First-principles data

* orthorhombic lead(II) sulfate (PbSO4) (Pmn21): SevenNet-l3i5 (machine-learned potential) shear modulus (Hill average) 16.81 GPa, Young's modulus (Hill average) 42.15 GPa, Poisson's ratio (Hill average) 0.254, longitudinal speed of sound in a polycrystal 3.096 km/s, transverse speed of sound in a polycrystal 1.779 km/s, elastic Debye temperature 234.4 K